First-principles data

At the r2SCAN+rVV10 level, a two-dimensional structure of 3R-molybdenum diselenide [R3m] (2-layer stack) (remark: doubtful) shows an ionization potential of 5.28 eV.